Compound, System, Theory, Remark, Result
clean (110) surface of tungsten, "Hf(NO3)4 adsorbed on a full inhibitor layer of aniline (bound by aniline → C6H6N* + ½ H2; 2.0 per nm²), less one molecule per cell,, lateral cell area: 1.48 nm²", transition-state theory on rev-vdW-DF2//r2SCAN+rVV10, "not checked against measurements; the adsorbed precursor is ionized, so this holds only at about one per cell; with estimated vibrations", Arrhenius activation energy of molecular desorption at 250 °C 0.67 eV; log10 k_des (k_des in s⁻¹) for desorption of the intact molecule at 150 °C 9.7; log10 k_des (k_des in s⁻¹) for desorption of the intact molecule at 250 °C 11.2; log10 k_des (k_des in s⁻¹) for desorption of the intact molecule at 350 °C 12.2
amorphous Si3N4 with 4.3 NH2 and 4.3 NH per nm², "(cyclopentadienyl)tris(dimethylamido)hafnium adsorbed on a full inhibitor layer of butanal (bound by butanal → C4H8O*; 0.9 per nm²), 1.16 nm² cell", transition-state theory on rev-vdW-DF2//r2SCAN+rVV10, not checked against measurements; one patch of a glass that a learned potential made; the slab has a lower form; with estimated vibrations, Arrhenius activation energy of molecular desorption at 250 °C 0.87 eV; log10 k_des (k_des in s⁻¹) for desorption of the intact molecule at 150 °C 8.7; log10 k_des (k_des in s⁻¹) for desorption of the intact molecule at 250 °C 10.7; log10 k_des (k_des in s⁻¹) for desorption of the intact molecule at 350 °C 12.1
amorphous SiO2 film surface with an areal OH density of 4.1/nm², "RuO4 adsorbed on a full inhibitor layer of butyltrihydroxysilane (bound by Si(nBu)(OH)3 + H* → SiC4H11O2* + H2O; 2.8 per nm²), less one molecule per cell,, lateral cell area: 1.45 nm²", transition-state theory on optB88-vdW//r2SCAN+rVV10, not checked against measurements; one patch of a glass that a learned potential made; the slab has a lower form; with estimated vibrations, Arrhenius activation energy of molecular desorption at 250 °C 0.63 eV; log10 k_des (k_des in s⁻¹) for desorption of the intact molecule at 150 °C 7.9; log10 k_des (k_des in s⁻¹) for desorption of the intact molecule at 250 °C 9.4; log10 k_des (k_des in s⁻¹) for desorption of the intact molecule at 350 °C 10.3
clean (0001) surface of ruthenium, "(cyclopentadienyl)tris(dimethylamido)hafnium adsorbed on a full inhibitor layer of (dimethylamino)trimethylsilane (bound by SiMe3(NMe2) → SiC5H14N* + ½ H2; 1.9 per nm²), less one molecule per cell,, lateral cell area: 1.57 nm²", transition-state theory on r2SCAN+rVV10, not checked against measurements; with estimated vibrations, "Arrhenius activation energy of molecular desorption at 250 °C 2.40 eV; lg(A/s⁻¹) for desorption of the undissociated molecule, T = 250 °C 23.9; log10 k_des (k_des in s⁻¹) for desorption of the intact molecule at 150 °C -4.7; log10 k_des (k_des in s⁻¹) for desorption of the intact molecule at 250 °C 0.7; log10 k_des (k_des in s⁻¹) for desorption of the intact molecule at 350 °C 4.4"
amorphous Al2O3 film surface with an areal OH density of 7.2/nm², "Mo(CO)6 adsorbed on a full inhibitor layer of benzenethiol (bound by PhSH + OH* → C6H5S* + H2O; 2.7 per nm²), less one molecule per cell,, lateral cell area: 1.11 nm²", transition-state theory on HSE06-D3(BJ)//r2SCAN+rVV10, not checked against measurements; a better pose may have been missed; one patch of a glass that a learned potential made; the slab has a lower form; with estimated vibrations, Arrhenius activation energy of molecular desorption at 250 °C 0.68 eV; log10 k_des (k_des in s⁻¹) for desorption of the intact molecule at 150 °C 9.5; log10 k_des (k_des in s⁻¹) for desorption of the intact molecule at 250 °C 11.0; log10 k_des (k_des in s⁻¹) for desorption of the intact molecule at 350 °C 12.1
amorphous HfO2 film surface with an areal OH density of 6.7/nm², "tetrakis(tert-butoxo)hafnium adsorbed on a full inhibitor layer of butanethiol (bound by BuSH + OH* → C4H9S* + H2O; 3.3 per nm²), lateral cell area: 1.19 nm²", transition-state theory on ωB97M-V//r2SCAN+rVV10, not checked against measurements; crowded by its periodic images; one patch of a glass that a learned potential made; with estimated vibrations, Arrhenius activation energy of molecular desorption at 250 °C 1.15 eV; log10 k_des (k_des in s⁻¹) for desorption of the intact molecule at 150 °C 7.1; log10 k_des (k_des in s⁻¹) for desorption of the intact molecule at 250 °C 9.8; log10 k_des (k_des in s⁻¹) for desorption of the intact molecule at 350 °C 11.5
clean (110) surface of molybdenum, "HfI4 adsorbed, lateral cell area: 1.12 nm²", transition-state theory on optB88-vdW//r2SCAN+rVV10, not checked against measurements, Arrhenius activation energy of molecular desorption at 250 °C 4.88 eV; log10 k_des (k_des in s⁻¹) for desorption of the intact molecule at 150 °C -40.5; log10 k_des (k_des in s⁻¹) for desorption of the intact molecule at 250 °C -29.4; log10 k_des (k_des in s⁻¹) for desorption of the intact molecule at 350 °C -21.9; log10 k_des (k_des in s⁻¹) for desorption of the intact molecule at 450 °C -16.4
"TiN (100), bare", "RuO4 adsorbed on a full inhibitor layer of pyridine (bound by pyridine → C5H4N* + ½ H2; 4.5 per nm²), less one molecule per cell,, lateral cell area: 1.78 nm²", transition-state theory on optB88-vdW//r2SCAN+rVV10, not checked against measurements; its electronic state is in doubt; with estimated vibrations, Arrhenius activation energy of molecular desorption at 250 °C 5.00 eV; log10 k_des (k_des in s⁻¹) for desorption of the intact molecule at 150 °C -41.8; log10 k_des (k_des in s⁻¹) for desorption of the intact molecule at 250 °C -30.4; log10 k_des (k_des in s⁻¹) for desorption of the intact molecule at 350 °C -22.7